{"compound": "AgGaSbCl", "space_group": "R3m", "system": "(11-20) face, 8.7 Å film", "method": "DFT-LDA", "γ_surf [J/m²]": 0.37}
{"compound": "B2 NiAl", "space_group": "Pm-3m", "system": "(110) surface, 12.2 Å film", "method": "GGA-PBE", "remark": "doubtful: it includes the strain energy of another functional's geometry", "γ_surf [J/m²]": 1.52}
{"compound": "TiSnTe4", "space_group": "Imma", "system": "(110) face, 8.5 Å film", "method": "PET-OMAD-S (machine-learned potential)", "γ_surf [J/m²]": 0.26}
{"compound": "fcc Cu", "system": "(001) face, 10.7 Å film", "experimental value": "Cu (Fm-3m): mean surface energy 1.67 J/m²", "method": "r2SCAN+rVV10", "remark": "doubtful: it includes the strain energy of another functional's geometry", "γ_surf [J/m²]": 1.99}
{"compound": "chalcopyrite AgGaS2", "space_group": "I-42d", "system": "(110) surface, 18.0 Å film", "method": "PBE+D3(BJ)", "remark": "doubtful: it includes the strain energy of another functional's geometry", "γ_surf [J/m²]": 0.65}
{"compound": "In2Ga2P3Bi", "space_group": "Cm", "system": "(010) face, 4.1 Å film", "method": "GGA-PBEsol", "γ_surf [J/m²]": 0.43}
{"compound": "NaCd", "space_group": "Pmmn", "system": "(010) face, 5.2 Å film", "method": "GGA-PBEsol", "γ_surf [J/m²]": 0.33}
{"compound": "Co2Cu2Al", "space_group": "Imm2", "system": "(110) surface, 4.1 Å film", "method": "rVV10", "remark": "doubtful: it includes the strain energy of another functional's geometry", "γ_surf [J/m²]": 1.61}
{"compound": "L10 CoPt", "system": "(101) face, 8.7 Å film", "method": "EAM (force field)", "γ_surf [J/m²]": 2.41}
{"compound": "Al2PAs", "space_group": "R3m", "system": "(11-20) surface, 6.0 Å film", "method": "GGA-PBE", "γ_surf [J/m²]": 0.83}
{"compound": "beta-Ga2O3", "system": "(100) face, 6.0 Å film", "method": "GGA-PBE", "remark": "doubtful: it includes the strain energy of another functional's geometry", "γ_surf [J/m²]": 0.40}
{"compound": "ordered Al0.5Ga0.5As", "space_group": "P-4m2", "system": "(100) face, 14.3 Å film", "method": "DFT-LDA", "remark": "doubtful: it includes the strain energy of another functional's geometry", "γ_surf [J/m²]": 0.88}
{"compound": "GaP", "space_group": "R-3m", "system": "(0001) face, 6.3 Å film", "experimental value": "GaP (zinc-blende, F-43m): surface energy 1.9 J/m² ((110) face)", "method": "PET-OMat-S (machine-learned potential)", "γ_surf [J/m²]": 0.73}
{"compound": "ordered Co2Hf0.5Zr0.5Si2", "space_group": "C2/m", "system": "(010) face, 5.6 Å film", "method": "PET-OMat-S (machine-learned potential)", "γ_surf [J/m²]": 2.43}
{"compound": "C40 CrSi2", "space_group": "P6222", "system": "(0001) surface, 6.4 Å film", "method": "r²SCAN", "remark": "doubtful: it includes the strain energy of another functional's geometry", "γ_surf [J/m²]": 2.02}
{"compound": "B3 ZnO", "system": "(110) face, 11.3 Å film", "method": "DFT-LDA", "remark": "doubtful: it includes the strain energy of another functional's geometry", "γ_surf [J/m²]": 1.17}